Computed values

## antipolar Pbca HfO2 (001) slab in vacuum (6 cation layers), 10.0 × 5.2 × 5.0 Å cell setting, bare surfaces, 2 Hf replaced by Gd in the topmost cation layer and 1 O removed from the slab per 52 Å² cell
PBEsol on r²SCAN+rVV10 geometries results
remark: the same calculation in r2SCAN+rVV10 missed its lab check; includes a rearrangement of a face with the dopants in the middle
seg. energy w.r.t. mid-slab (favorable if negative): -0.623 eV per Gd

## cubic RhAl (Pm-3m, No. 221), vacancy-assisted Mo migration, Rh sublattice, paired with V_Rh, rich limits at the elemental references or the onset of spontaneous vacancy formation, other compounds not considered
RPBE on r²SCAN geometries results
remark: the same calculation in r2SCAN missed its lab check; diffusion in real samples may be far faster
diffusion activation energy at the equilibrium vacancy concentration under Rh-rich conditions: 4.86 eV
diffusion activation energy at the equilibrium vacancy concentration under Al-rich conditions: 3.27 eV

## C_O-H complex near the a-HfO2/a-InGaZn4O7 interface, in the amorphous InGaZn4O7, 6.2 Å away from interface 1
HSE06 results
remark: one site in one model
net spin moment of the cell at charge +7: 0.00 Bohr magnetons

## Ag GB diffusion in fcc Rh (along the Σ7 (321)[-111] symmetric tilt GB)
PBEsol results
remark: the same calculation in r2SCAN missed its lab check
activation enthalpy of diffusion in the [-111] direction, including any defect formation enthalpy: 1.84 eV
activation enthalpy of diffusion in the [1-45] direction, including any defect formation enthalpy: 2.14 eV
activation energy in the easiest direction minus the bulk value: -1.99 eV
ΔQ + E_seg for the direction of lowest activation energy, with ΔQ = Qgb − Q_bulk: -2.28 eV

## N2O(ads) → NO(ads) + N(ads) on acetylacetonate-covered Ir(111) (3.1 ligands/nm²), 1.61 nm² cell, acac: acetylacetonate
harmonic transition-state theory on RPBE//rev-vdW-DF2 results
remark: the layer rearranges into a lower form than its reference; the layer has a lower arrangement that the search missed; the barrier may be far too high, as the path may not begin at the reactant's lowest pose; the search may have missed a lower arrangement of the layer
log₁₀(k_−1/s⁻¹), reverse step, per site with θ = 1 for each reacting adsorbate, T = 300 °C: 1.0

## zinc-blende GaAs (F-43m), interstitial N, in its lowest form at each charge
DD-r²SCAN results
remark: the spin is unsure; one charge would lose its carrier to a band
E(+1/0) - E_VBM: -0.08 eV
pressure dependence of the (+1/0) level above EV, d(ET − EV)/dP: -8 meV/GPa
pressure derivative of the (+1/0) level depth below the conduction-band minimum: 121 meV/GPa

## α-cristobalite SiO2(101) with 4.9 single silanols per nm², reaction O-WCl4* + NH3 → O-WCl3(NH2)* + HCl (co-reactant's ligand exchange; following O-H* + WCl5 → O-WCl4* + HCl; the grafted W is bonded to one O and one OH of the surface), 1.63 nm² cell
transition-state theory on r²SCAN+rVV10 results
remark: this method missed its lab check on barriers; a lower path may exist; the products lie above the transition state; the saddle may be that of another motion
lg(k/s⁻¹), adsorbed state → TS, at 100 °C: -6.3
lg(k/s⁻¹), adsorbed state → TS, at 200 °C: -1.9
lg(k/s⁻¹), adsorbed state → TS, at 300 °C: 1.0
lg(k/s⁻¹), adsorbed state → TS, at 400 °C: 3.0

## uncovered (111) face of aluminum, C atom (in C2H6Al; bonded to 3 H and Al; one of 2 alike) of the adsorbed product of the step AlHMe2 → AlMe2* + H*, adsorbed at an areal density of 0.91/nm²
r²SCAN on r²SCAN+rVV10 geometries results
remark: the product may have lower forms
ground-state Bader charge of C: -0.72 e
Bader atomic charge q(C) in the core-hole final state, hole charge counted: -1.36 e
extra electrons in the adsorbate's Bader volumes with the core hole relative to the ground state (overestimate of charge transfer): 0.80
initial-state ΔBE(C 1s) range across like atoms (max − min): 0.05 eV

## Si0.5Ge0.5(100)-2×1 with one H saturating the dangling bond of each dimer atom, etch step (*Si)Si(OH)3 + H2O(g) → *SiH + Si(OH)4(g) (H2O breaking the last Si-Si back bond; once the site has reacted with 2 H2O), Si center with initial d(Si–O) = 1.63, 1.64, 1.64 Å and d(Si–Si) = 2.35 Å, breaking the 2.35 Å bond, cell area 1.22 nm²
transition-state theory on HSE06-D3(BJ)//r²SCAN+rVV10 with a CCSD(T) cluster correction results
remark: r2SCAN+rVV10 missed its lab check on barriers; one random arrangement of the alloy
log10 of the rate of passage through the TS in s⁻¹ per free site from the gas-phase reactant at 1 Torr and 25 °C: -16.0
log10 of the rate of passage through the TS in s⁻¹ per free site from the gas-phase reactant at 1 Torr and 250 °C: -8.3
log10 of the rate of passage through the TS in s⁻¹ per free site from the gas-phase reactant at 1 Torr and 600 °C: -4.2
log₁₀[k(25 °C)/s⁻¹] for reaction from the adsorbed complex: -11.0
log₁₀[k(250 °C)/s⁻¹] for reaction from the adsorbed complex: -1.2
log₁₀[k(600 °C)/s⁻¹] for reaction from the adsorbed complex: 4.0

## subsurface C interstitial in Si-terminated C49-TiSi2(021), axes a < c < b, 1.2 C atoms/nm², most stable site up to 2.37 Å deep
rev-vdW-DF2 results
remark: the real surface would probably be partly covered by its own adatoms
lowest of three vibrational eigenfrequencies with only the C atom free to move: 385 cm^-1
wavenumber ν̃ of the second highest of three localised carbon vibrations in a static lattice: 679 cm^-1
C local vibrational mode (LVM) frequency, highest of three, host frozen: 682 cm^-1

## H-covered Si(111), neutral Pb atom on Si's site, 1.15 nm² simulation cell
r²SCAN+rVV10 results
remark: this method missed its lab check
segregation energy E(L1) − E(L8): 0.17 eV
energy of the substituent in layer 2 relative to layer 8 (negative if favourable): -0.07 eV
energy of segregation from the 8th to the 3rd atomic layer (negative when favoured): -0.13 eV
segregation energy from layer 8 to layer 4, negative if favorable: -0.03 eV

## tetragonal (P42/nmc) Hf0.5Zr0.5O2 with Al on 6.25% of the cation sites and P on 6.25% of the cation sites, stress-free, one quasi-random Hf14Zr14Al2P2O64 cell
r²SCAN+rVV10 results
remark: this method missed its lab check; the tetragonal cell is distorted, and is tetragonal only on average
direction-averaged clamped-strain static permittivity: 28.3
ε_min^S (static, smallest principal value): 19.7
intermediate principal static dielectric constant at constant strain: 30.0
highest principal static k value at fixed strain: 35.2